DFT results

Within HSE06 on r²SCAN+rVV10 geometries, antipolar orthorhombic Pbca HfO2 with a magnesium cation fraction of 3.12% and a compensating oxygen-vacancy concentration of 1.56% of O sites (polar-phase (111) in-plane lattice, ε∥ = -1%, this phase in its lowest-energy epitaxial orientation, single quasirandom Hf31MgO63 supercell) (remark: not checked against measurements) is found to have a theoretical band gap (counting any defect levels) of 5.5 eV. Within DD-PBE0 on r²SCAN+rVV10 geometries, rutile TiO2 with 2 Al for Ti and 1 O vacancy in 16 formula units (lowest arrangement found, (001) film at 0% biaxial strain, space group Fmm2) (remark: not checked against measurements) is found to have a theoretical band gap of 3.3 eV. monolayer MoSe2 on a polar monolayer of α-In2Se3-type Ga2Se3 (2×2 on √3×√3 cells, rotated by 30°, the polar layer strained to fit, the polar layer's dipole away from MoSe2, which lies on its sixfold side) was studied in HSE06 on r²SCAN+rVV10 geometries (remark: not checked against measurements), where its theoretical band gap equals 0.9 eV. Al,F-codoped t-ZrO2 (P42/nmc) with 3.12% Al on the cation sublattice and 1.56% F on the anion sublattice (0 GPa, Zr31AlO63F quasirandom supercell, single configuration) was studied in HSE06 on r²SCAN+rVV10 geometries (remark: not checked against measurements), where its theoretical band gap (counting any defect levels) equals 5.7 eV.